Calculated properties

At the r2SCAN on r2SCAN+rVV10 geometries level, an O atom (bonded to H and C; accepting an H bond from O, donating 2 H bonds to O) of intact adsorbed acetylacetone (enol) on hydroxylated monoclinic HfO2(-111), with 2.3 terminal OH, 2.3 bridging OH and 2.3 H2O per nm² (coverage 0.76 per nm²) (remark: at best metastable, as a reacted form is lower) shows a Q_Bader of O (ground state) of -1.23 e, a Bader charge on O in the core-hole state, including the charge of the hole of -0.79 e and a number of electrons gained by the adsorbate on core-hole formation from Bader analysis, which overestimates the charge transfer of 0.14.